Calculated properties

| Formula | Space group | System | Theory | Result |
|---|---|---|---|---|
| YCoIrGe2 | I-4m2 | - | HISS | density of states within about 0.2 eV of the Fermi energy 0.203 states/eV per atom |
| rhombohedral ordered Sn0.5Ge0.2Si0.3 | #160 | at 1 GPa | HISS | atomic volume 26.9 Å^3/atom |